Calculated properties

Ga6NP3As2 (Pm) by DFT-PBEsol => calculated band gap 0.00 eV
SrBaF2 (R-3m) by PET-MAD-S 1.6 (machine-learned potential) => lowest optical phonon at the zone centre (negative if imaginary) 75.80 cm⁻¹